Relaxed structures from a DFT study of cleavage through a sheet of Mo on Ir sites in the (111) plane of Ir (Fm-3m); 3.91 Mo per nm² or 1 per 4 primitive cells of the plane, neutral cell, cut between atomic planes 2.22 Å apart

They can include metastable forms, forms that only their symmetry keeps from distorting, and reference structures, such as a clean host or a free molecule. Many lattices were held, and may come from another functional. Learned potentials proposed many of the starting structures, and made any amorphous part.

A slab (27 Ir and 1 Mo atoms), relaxed in r2SCAN with the first 4 atoms held:
28
Lattice="5.4355 0 0 2.7177 4.7073 0 0 0 25.8" pbc="T T F"
Ir 1.36 0.784 12.907
Ir 4.077 0.784 12.907
Ir 2.718 3.137 12.907
Ir 5.436 3.137 12.907
Ir 1.36 0.784 6.298
Ir 4.077 0.785 6.302
Ir 2.719 3.137 6.302
Ir 5.436 3.137 6.302
Ir 2.719 1.569 8.461
Ir 5.436 1.569 8.461
Ir 4.077 3.922 8.461
Ir 6.795 3.922 8.461
Ir 1.36 2.354 10.674
Ir 4.077 2.353 10.68
Ir 2.718 4.706 10.674
Ir 5.437 4.706 10.674
Ir 2.72 1.569 15.147
Ir 5.435 1.569 15.147
Ir 4.077 3.921 15.147
Ir 6.795 3.922 15.075
Ir 0.008 0.004 17.374
Ir 2.711 0.004 17.374
Ir 1.36 2.344 17.374
Ir 4.077 2.353 17.372
Mo 1.36 0.784 19.521
Ir 4.077 0.803 19.527
Ir 2.735 3.128 19.527
Ir 5.42 3.128 19.527

A periodic cell of the crystal with a sheet of the guest (Ir27Mo), relaxed in r2SCAN:
{"group": "R-3m", "cell": {"a": 5.435, "c": 46.741}, "sites": [["Ir", "6c", 0, 0, 0.1429], ["Ir", "6c", 0, 0, 0.2857], ["Ir", "6c", 0, 0, 0.4296], ["Ir", "9e", 0, 0.5, 0], ["Ir", "18h", 0.0001, 0.5, 0.4284], ["Ir", "18h", 0.0003, 0.5001, 0.8571], ["Ir", "18h", 0.0005, 0.5002, 0.7139], ["Mo", "3a", 0, 0, 0]]}
